DFT results

We ran ωB97X-D3(BJ) on BBr3 + SiCl3 → BBr2 + SiBrCl3 (abstraction, gas phase) and found that its B-Br distance (reacting bond in the first reactant) is 1.89 Å, its B-Br Mayer bond order (reacting bond in the first reactant) is 1.38 and its Hirshfeld charge on the B in the first reactant is 0.09 e.
We ran ωB97X-D3(BJ) on gaseous BBrI⁻ (singlet, anion of: bromoiodoboron) and found that its B-Br distance is 2.065 Å, its B-I distance is 2.372 Å and its Br-B-I angle is 102 degrees.
When an intermediate in the gas-phase ligand-exchange reaction BBr3 + AlCl3 → BBr2Cl + AlBrCl2 (singlet state, after bond formation but before bond cleavage) is calculated with ωB97X-D3(BJ), the B-Br distance (bond that the reaction breaks) is 2.14 Å, the B-Br Mayer bond order (bond that the reaction breaks) is 0.77, the Al-Cl distance (bond that the reaction breaks) is 2.26 Å, the Al-Cl Mayer bond order (bond that the reaction breaks) is 0.72, the B-Cl distance (bond that the reaction forms) is 1.96 Å and the B-Cl Mayer bond order (bond that the reaction forms) is 0.79.
When the transition state of the gas-phase protolysis BBr3 + N2H4 → BBr2NHNH2 + HBr (singlet path) is calculated with ωB97X-D3(BJ), the B-Br distance (breaking bond) is 2.97 Å, the B-Br Mayer bond order (breaking bond) is 0.26, the H-N distance (breaking bond) is 1.16 Å, the H-N Mayer bond order (breaking bond) is 0.58, the B-N distance (forming bond) is 1.51 Å and the B-N Mayer bond order (forming bond) is 1.13.
When an intermediate in the gas-phase ligand-exchange reaction WBr5 + BH3 → WHBr4 + BH2Br (doublet, with both the old and the new bonds) is calculated with ωB97X-D3(BJ), the B-Br distance (bond that the reaction forms) is 2.07 Å and the B-Br Mayer bond order (bond that the reaction forms) is 0.81.
When the first-order saddle point on the gas-phase ligand-exchange pathway from BBr3 + Al(CH3)3 to BBr2CH3 + Al(CH3)2Br (singlet PES) is calculated with ωB97X-D3(BJ), the B-Br distance (breaking bond) is 1.96 Å, the B-Br Mayer bond order (breaking bond) is 1.09, the Al-C distance (breaking bond) is 2.00 Å, the Al-C Mayer bond order (breaking bond) is 0.89, the B-C distance (forming bond) is 2.55 Å and the B-C Mayer bond order (forming bond) is 0.22.
When the product complex of the gas-phase ligand exchange BBr3 + AlCl3 → BBr2Cl + AlBrCl2 (singlet) is calculated with ωB97X-D3(BJ), the B-Br distance (bond that the reaction breaks) is 4.18 Å, the B-Br Mayer bond order (bond that the reaction breaks) is 0.00, the Al-Cl distance (bond that the reaction breaks) is 3.72 Å, the Al-Cl Mayer bond order (bond that the reaction breaks) is 0.00, the B-Cl distance (bond that the reaction forms) is 1.71 Å and the B-Cl Mayer bond order (bond that the reaction forms) is 1.44.
When the gas-phase protolysis BBr3 + HCl → BBr2Cl + HBr is calculated with ωB97X-D3(BJ), the B-Br distance (reacting bond in the first reactant) is 1.89 Å, the B-Br Mayer bond order (reacting bond in the first reactant) is 1.38, the Hirshfeld charge on the B in the first reactant is 0.09 e, the H-Cl distance (reacting bond in the second reactant) is 1.28 Å and the H-Cl Mayer bond order (reacting bond in the second reactant) is 0.99.
We ran ωB97X-D3(BJ) on the reactant complex of the gas-phase abstraction BBr3 + SiH3 → BBr2 + SiH3Br (doublet) and found that its B-Br distance (bond that the reaction breaks) is 1.94 Å, its B-Br Mayer bond order (bond that the reaction breaks) is 1.23, its Si-Br distance (bond that the reaction forms) is 3.14 Å and its Si-Br Mayer bond order (bond that the reaction forms) is 0.10.
When gaseous BBr2(SH) (name: dibromo(sulfanyl)borane) is calculated with ωB97X-D3(BJ), the B-Br distance (center to ligand) is 1.904 Å, the B-S distance is 1.777 Å, the Br-B-Br angle is 120 degrees, the smallest Br-B-S angle is 118 degrees and the largest Br-B-S angle is 123 degrees.
We ran ωB97X-D3(BJ) on gaseous BBr3(PMe3) (name: tribromo(trimethylphosphine)boron) and found that its B-Br distance (center to ligand) is 1.995 Å, its B-P distance is 1.932 Å, its Br-B-Br angle is 113 degrees and its Br-B-P angle is 106 degrees.
When the transition state of the gas-phase protolysis BBr3 + HI → BBr2I + HBr (singlet path) is calculated with ωB97X-D3(BJ), the B-Br distance (breaking bond) is 2.13 Å, the B-Br Mayer bond order (breaking bond) is 0.87, the H-I distance (breaking bond) is 1.87 Å, the H-I Mayer bond order (breaking bond) is 0.52, the B-I distance (forming bond) is 2.34 Å and the B-I Mayer bond order (forming bond) is 0.85.